We ran HSE06 (relaxed in HSE06) on a-In-Ga-Zn-O (In:Ga:Zn = 5:1:3) containing an F_i defect (at a site where it rests at charge -1 as a fluoride ion, with F bonded to Ga at 2.01 Å, In at 2.24 Å, Zn at 2.44 Å, Fermi level at the conduction band minimum, against ½F2) (remark: a learned potential made the glass; not checked against measurements; one site in one model) and found that its formation energy of the defect in the -1 charge state is -3.10 eV.
When In-doped layered hexagonal AlN (33.3% of cation sites, layers held flat) (lattice-matched in plane to wurtzite (0001), biaxially strained by -3%, one SQS supercell (Al32In16N48)) is calculated with HSE06 on r²SCAN+rVV10 geometries (remark: not checked against measurements), the energy difference from the wurtzite film, E − E_film(wurtzite) is 672.6 meV per formula unit.
We ran transition-state theory on ωB97M-V//r²SCAN+rVV10 on the reaction O-H* + MoO2Cl2 → O-MoO2Cl* + HCl at a full inhibitor layer of 1,3-diisopropylimidazol-2-ylidene (bound by IiPr + H* → C9H17N2*; 0.7 per nm²) on amorphous SiO2 with 4.1 OH/nm² (1.45 nm² slab cell, gas phase at 10 Pa) (remark: not checked against measurements; from a constrained structure, not a true saddle; one patch of a glass that a learned potential made; the slab has a lower form; with estimated vibrations) and found that its Arrhenius activation energy Ea with the adsorbed state as initial state, T = 400 °C is 1.07 eV, its log k (base 10, k in s⁻¹) for the surface reaction from the adsorbed state at 400 °C is 5.2 and its log10 of the reaction probability per impingement at T = 400 °C is -0.4.
We ran TASK on r²SCAN geometries on Ga-substituted 4H-SiC (P63mc, 2.78% of Si atoms replaced, dopant density 1.3×10²¹ cm⁻³) (ordered array of neutral impurities on hexagonal (h) sites, 4 nearest-neighbor C, pure host's r2SCAN lattice, local symmetry 3m, spin-orbit coupling neglected) (remark: the same calculation in HSE06 missed its lab check; another form is close in energy, and other methods may prefer it) and found that its c-axis optical mass m*_opt (undoped host, rigid bands, same hole concentration) is 0.923 mₑ and its hole optical effective mass perpendicular to c from the rigid bands of the pristine host at equal carrier density is 1.07 mₑ.
When the reaction Ru(EtCp)2* → Ru(cyclo[C(CHCH3)CHCHCHCH])(EtCp)* + H* on Ru(0001) is calculated with r²SCAN+rVV10//rev-vdW-DF2 (remark: this method puts whole depositions too far uphill), the ΔE of reaction with adsorbates at infinite separation is -2.22 eV.
When an N atom (bonded to 5 Ta at 2.18 to 2.29 Å; in the electrode's outer plane) in a stack of amorphous Al2O3 film with TaN(001) top and bottom electrodes is calculated with LAK ΔSCF on r²SCAN geometries (remark: atoms' shifts narrowly missed their lab check; one small model of the interface; the stack has a lower, rebuilt form), the Fermi-level-referenced N 1s binding energy (calibrated with one measured line) is 397.54 eV and the ΔBE (N 1s, vs. electrode-interior mean) is -0.42 eV.
When the reaction Ga(CH3COO)3* → Ga vacancy + Ga(CH3COO)3(g) at a top Ga atom (originally bonded to 3 F and 2 O) on fluorine-passivated β-Ga2O3(010) with 11.6 fluorine atoms per nm² (cell area 1.37 nm²) is calculated with r²SCAN+rVV10 (remark: not checked against measurements; a state may be metastable; the surface is metastable, as it has a lower form), the desorption energy (E_des) of the etch product is 5.69 eV.
When gaseous MoOF4 (name: tetrafluorooxomolybdenum) is calculated with ωB97M-V without VV10//ωB97X-D3(BJ) (remark: not checked against measurements), the mean static electronic polarisability is 6.50 Å^3.
We ran r²SCAN+rVV10 on a single Cu adatom on Cu(111) with a quarter monolayer of O (remark: this method missed its lab check on metal adatoms; the added element's arrangement is assumed) and found that its ΔE_ads from the free atom (negative = exothermic) is -3.684 eV.
When the gas-phase reaction Cu(iPr-amd)2 + H2O → Cu(OH)(iPr-amd) + HiPr-amd (iPr-amd: N,N'-diisopropylacetamidinato) is calculated with PBE0-D3(BJ)//ωB97M-V (remark: not checked against measurements; the saddle lies below the separated products; the reactants first form a complex; the barrier from the reactants' complex may be much higher), the Δ‡H (one step, 298 K, from separated reactants) is -36.3 kJ mol⁻¹.
When a vacancy of O next to a vacancy of O in monoclinic HfO2 (P21/c) (charge +1, spin 1/2, on the O site with 4 Hf at a mean 2.20 Å and the O site with 3 Hf at a mean 2.08 Å, about C1 symmetry) is calculated with DD-PBE0 on HSE06 geometries, the net spin magnetization summed over all Hf sites is 0.71 electrons and the net spin magnetization summed over all O sites is 0.29 electrons.
We ran r²SCAN+rVV10 on a parallel-plate capacitor of wurtzite-type Al0.75Sc0.25N(0001) with both Ni(111) plates grounded (fcc nickel constrained to the film's in-plane cell, ordered alloy 8 cationic layers thick with minority cations along zigzag chains, one domain, sharp interfaces, polarization directed away from the electrode next to the first layer) (remark: not checked against measurements) and found that its electronic density of states D(EF) in cation layer 7 is 0.0058 per eV per cation and its electronic density of states D(EF) in cation layer 8 is 0.019 per eV per cation.
We ran r²SCAN on HSE06 geometries on C_N-P_Si in β-silicon nitride (P6_3/m) (charge +1, spin 1/2, on the N site with 3 Si at a mean 1.73 Å, about Cs symmetry, nucleus: N with 1 P at 1.66 Å and 2 Si at 1.78 Å, 2.77 Å from the atom with the most spin, mean of 2 alike) and found that its CQ(¹⁴N) is -3.10 MHz and its local spin population from Voronoi analysis is 0.020 electrons.
When wurtzite GaN (stress-free) is calculated with r2SCAN (remark: the same calculation in r2SCAN+rVV10 missed its lab check), the ε∞,⊥ is 5.37 and the electronic contribution-only relative permittivity ε∞,33, 3 ∥ c is 5.54.
When gaseous SnCl3(OMe)⁺ (doublet, cation of: trichloro(methoxo)tin) is calculated with ωB97X-D3(BJ), the minimum Sn–Cl distance between central atom and ligand is 2.234 angstrom, the maximum centre-to-ligand Sn–Cl distance is 2.244 angstrom, the Sn-O internuclear distance is 2.161 angstrom, the smallest angle subtended at tin by two bonded chlorine atoms is 117 °, the largest ∠Cl–Sn–Cl is 119 ° and the narrowest Cl–Sn–O angle is 98 °.
When an S atom (in F3S; bonded to 3 F, and to Ni of the surface) of reacted SF6 (split into F3S (on Ni) and 3 × F (on Si)) on pristine (010) facet of Pnma NiSi (smallest lattice constant b) (θ = 0.89 nm⁻²) is calculated with r²SCAN ΔSCF on r²SCAN+rVV10 geometries (remark: its lab check passed, but had no case like this; the thin slab distorts; the surface is metastable, as it has a lower form; other products may be lower), the S 2p3/2 XPS peak position on a Fermi-referenced binding-energy scale calibrated with one measured line is 167.55 eV.
When H_i-O_i in IGZO (P2/m) (Ga and Zn ordered in rows, charge -1, C1 but nearly Cs symmetry, local vibrational mode: the 2nd highest of 4 found about its light atoms, a bend or wag of H across its bond to O) is calculated with RPBE at r²SCAN's lattice (remark: the defect has a further local mode, which wasn't calculated), the mode frequency (harmonic) is 811 cm-1.
We ran optB88-vdW//r²SCAN+rVV10 on the reaction [C2H4O]H* + MoCl5 → [C2H4O]MoCl4* + HCl at a full inhibitor layer of ethanol (bound by EtOH → C2H5O* + ½ H2; 4.2 per nm²) on bare Pt(111) (1.67 nm² cell) (remark: not checked against measurements; the reference layer relaxed to a lower form) and found that its transition-state energy relative to the separated reactants is 0.05 eV, its energy barrier with respect to the adsorbed state is 0.97 eV and its ΔE, separated reactants → separated products is -0.14 eV.
We ran HSE06-D3(BJ)//r²SCAN+rVV10 on the etch step (*NH)2(*O)Si(OH) + HF(g) → (*NH)2SiF(OH) + *OH (HF breaking the Si-O back bond, with a neighbouring group of the surface as the proton's relay) on amorphous Si2N2O with 1.7 NH2, 3.4 OH and 3.4 NH per nm² (at the Si that starts bonded to O at 1.62, O at 1.66, N at 1.70 and N at 1.73 Å, whose 1.66 Å bond breaks, 1.18 nm² cell) (remark: r2SCAN+rVV10 missed its lab check on barriers; a higher saddle may lie on the way; its edge-sharing tetrahedra may be unusually reactive; one patch of a glass that a learned potential made; one site of one small amorphous model; the saddle covers only a later part of the step; the surface is metastable, as it has a lower form) and found that its reaction barrier measured from the adsorbed initial state is 2.43 eV and its transition-state energy relative to the separated reactants is 1.96 eV.
We ran PBEsol on HSE06 geometries on Zn_Si-V_Si in silicon (charge -2, spin 1, about C3v symmetry, nucleus: Si with 4 Si at 2.36 to 2.37 Å, 3.98 Å from the atom with the most spin, mean of 6 alike) (remark: rough, as it's sensitive to the k-mesh; the isotropic part lacks core polarization) and found that its ²⁹Si Fermi contact term is -7.86 MHz and its A_dip(²⁹Si) (A∥ = A_iso + 2A_dip) is -1.50 MHz.
We ran ωB97X-D3(BJ) on the reactant complex of the gas-phase ligand exchange Al(CH3)2Cl + AlCl3 → Al(CH3)Cl2 + Al(CH3)Cl2 (singlet) and found that its length of the Al–C bond that is cleaved in the reaction is 1.93 angstrom, its Al–C Mayer BO (bond cleaved in the reaction) is 1.15, its length of the Al–Cl bond that is cleaved in the reaction is 2.23 angstrom, its Al–Cl Mayer BO (bond cleaved in the reaction) is 0.76, its Al-Cl internuclear distance for the bond formed in going from reactants to products is 2.33 angstrom and its Al–Cl Mayer BO (bond made in the reaction) is 0.56.
When originally adsorbate-free Ge(100) with buckled dimer rows in p(2×2) order, with 12.5 O nm⁻² added by adsorption (cell area 1.28 nm²) is calculated with r²SCAN+rVV10 (remark: a rebuilt layer, which a real surface needn't reach; from a provisional projection), the mean oxygen–germanium ICOHP for added oxygen that is 2-fold coordinated by germanium and sits over 0.6 Å below at least one of those atoms is -7.31 eV and the average ICOBI(O–Ge) (added O bound to 2 Ge, one or more of which sit over 0.6 Å above it) is 0.82.
When GaN (P63mc) with Te on 2.08% of the N sites (9.2×10²⁰ cm⁻³) (periodic array of neutral dopants, at the undoped r2SCAN lattice, no spin-orbit coupling) is calculated with TASK on r²SCAN geometries (remark: not checked against measurements), the zone-folding-corrected Fermi velocity ratio vF(doped)/vF(undoped band) is 0.97, the band-unfolding weight on the Fermi surface is 87 %, the fraction of the band's weight on tellurium at the Fermi surface is 0.5 % and the projection of the pristine host band onto the atom the dopant replaces, at the Fermi surface is 1.3 %.
We ran DD-PBE0 on HSE06 geometries on As on N's site in wurtzite AlN (P63mc) (charge +2, spin 1, about Cs symmetry, nucleus: N with 4 Al at 1.85 to 1.90 Å, 3.02 Å from the atom with the most spin) and found that its ¹⁴N isotropic hyperfine coupling constant is 3.57 MHz, its ¹⁴N anisotropic hyperfine constant b (A∥ = a + 2b) is 1.99 MHz, its CQ(¹⁴N) is 0.26 MHz and its local spin population from Voronoi analysis is 0.072 electrons.
When the dissociation of adsorbed Al(N(CH3)2)F2 into adsorbed AlF2 and adsorbed N(CH3)2 on Al/Rh-terminated RhAl(110) is calculated with rev-vdW-DF2 (remark: this method puts whole depositions too far uphill), the ΔE of reaction with adsorbates at infinite separation is 0.41 eV.
We ran B2GP-PLYP-D3(BJ)//ωB97X-D3(BJ) on the gas-phase electron-impact dissociative ionization MoO2S + e⁻ → O⁺ + MoOS + 2e⁻ (remark: not checked against measurements) and found that its reaction threshold energy from thermochemistry at 0 K is 19.77 eV.
We ran RPBE on Li2PdSb (F-43m) and found that its a is 6.454 angstrom.
We ran rev-vdW-DF2 on the reaction Ni(CH2CHCH2)Cp(g) + Si2H6(g) → NiSi2(s) + 4 C2H2(g) + 4 H2(g) (remark: this method missed its lab check, putting depositions too far uphill) and found that its ΔEel for the reaction is 6.66 eV, its Gibbs free energy of reaction at 200 °C and 1 bar partial pressure of each gas is 2.17 eV, its Gibbs free energy of reaction at 300 °C and 1 bar partial pressure of each gas is 1.36 eV and its Gibbs free energy of reaction at 400 °C and 1 bar partial pressure of each gas is 0.54 eV.
When the anatase polymorph of TiO2 doped substitutionally with 2 Y (for Ti) and interstitially with 2 Li per 8 formula units (minimum-energy configuration among those examined, no residual stress, sp. gr. P-1) is calculated with LDA (remark: not checked against measurements; the anatase cell is partly reconstructed), the computed E_gap is 2.07 eV.
When Ti–N bond cleavage in Ti(OH)3-NH2 (a cluster model of an oxidized titanium nitride surface) by H3PO4 in aqueous solution (extra explicit H2O: 3, etchant: 1 mol/L, path: alternative to lowest found, mechanism: metal binds incoming group first) is calculated with r²SCAN-D4/SMD//B3LYP-D4 (remark: this method missed its lab check; the metal has fewer neighbors than in many solids, so may react far more easily than its film; the metal may hold too few waters; ωB97M-V's barriers on metals are below measured ones), the largest free energy barrier at 25 °C measured from the reactants or any preceding minimum is 47.1 kJ mol⁻¹.
When an isolated system of one neutral phosphorus atom and one neutral antimony atom (lowest-energy state found, classical scattering from the repulsive branch, as a function of c.m. collision energy) is calculated with scalar-relativistic CCSD(T) (remark: not checked against measurements; less sure, as one determinant describes the pair poorly; the basis may hold a barely bound electron too tightly), the momentum-transfer cross section at 3000 eV is 0.616 Å².
When the reaction ScI2* + F* + SiI4(g) → ScI3* + SiFI3(g) at a top Sc atom (originally bonded to 5 F) on ScF3(100) surface at its five-coordinated site (cell area 1.62 nm²) is calculated with RPBE//r²SCAN+rVV10 (remark: not checked against measurements; a state may be metastable), the ΔE_rxn for the ligand-uptake step is 0.97 eV.